Calculated properties

Within BEEF-vdW, ordered Ba0.5Sr0.5Mn2O4 (space group P-31m) is found to have a magnetization M of 1.14 μB per atom.